Computed values

At the GLLB-SC level, tetragonal ordered Hf0.25Ti0.75O2 (space group I-42m) (remark: doubtful) shows a hole mass (harmonic mean over directions) of 1.986 m_e.
According to DFT-PBEsol, InGa2N3 (space group P3m1) (-1.2% uniaxial strain along [1-100]) has a hole mass (harmonic mean over directions) of 0.203 m_e, an energy relative to the unstrained cell of 1.273 meV/atom and a uniaxial stress, positive in tension of -2.558 GPa.
According to RPBE, MgGeN2 (space group P21/c) (+2% biaxial strain in the (010) plane) (remark: doubtful) has a hole mass (harmonic mean over directions) of 1.001 m_e.
According to DFT-PBEsol, orthorhombic ordered Sn0.5Ge0.5N (space group Ima2) (under biaxial strain of -1.5% in the (001) plane) has a hole mass (harmonic mean over directions) of 0.567 m_e, an energy relative to the unstrained cell of 5.078 meV/atom and a mean in-plane stress, positive in tension of -3.852 GPa.
According to DFT-PBEsol, BaSrTi2O6 (space group P4/mmm) (remark: doubtful) has a hole mass (harmonic mean over directions) of 1.141 m_e.
According to DFT-PBE, orthorhombic GeSi2O6 (space group C222) (remark: doubtful) has a hole mass (harmonic mean over directions) of 3.064 m_e.
According to DFT-PBEsol, monoclinic Y2HfTiO7 (space group Cm) has a hole mass (harmonic mean over directions) of 1.526 m_e.
According to DFT-PBEsol, trigonal Ba2NF (space group P-3m1) (under biaxial strain of +4.5% in the (0001) plane) has a hole mass (harmonic mean over directions) of 2.432 m_e and a mean in-plane stress, positive in tension of 5.018 GPa.
According to DFT (LDA), orthorhombic IF3 (space group Cmc2_1) (strained +1.5% in shear between [001] and [010]) has a hole mass (harmonic mean over directions) of 1.403 m_e.
According to DFT-PBEsol, tetragonal K3TaO8 (space group I-42m) (under biaxial strain of -0.8% in the (001) plane) (remark: doubtful) has a hole mass (harmonic mean over directions) of 3.569 m_e.
According to PBE+D3(BJ), hexagonal MoSeTe (space group P-6m2) has a hole mass (harmonic mean over directions) of 0.785 m_e, a shear modulus (Hill average) of 41.52 GPa, a Young's modulus (Hill average) of 98.75 GPa, an elastic constant C11 of 161.3 GPa and an elastic constant C12 of 35.08 GPa.
According to DFT-PBEsol, orthorhombic ordered In0.4Ga0.2Al0.4P (space group Imm2) has a hole mass (harmonic mean over directions) of 0.384 m_e.
According to revPBE, orthorhombic ordered SnHf0.5Ti0.5O3 (space group Amm2) (+2.4% [001] uniaxial strain) has a hole mass (harmonic mean over directions) of 0.520 m_e.
According to r2SCAN+D3(BJ), monoclinic ordered W0.25Mo0.75S1.5Se0.5 (space group Cm) (+4.5% (100) biaxial strain, out-of-plane dimension fixed) (remark: doubtful: the gap is so narrow that the bands may be inverted) has a hole mass (harmonic mean over directions) of 0.665 m_e.
At the LDA (VWN) level, ScTaO4 (space group P-4m2) shows a hole mass (harmonic mean over directions) of 1.237 m_e.
At the DFT-PBE level, Ga5ScN6 (space group R3) (on the lattice of Ga5AlN6) shows a hole mass (harmonic mean over directions) of 0.624 m_e.